DFT results

V2Ni3C6 [Cmmm] / DFT-PBE / magnetic moment per atom 0.00 Bohr magnetons per atom
Ni₁₁CdO₁₆ [P4̄m2, #115] / DFT-r2SCAN / magnetic moment per atom 0.07 Bohr magnetons per atom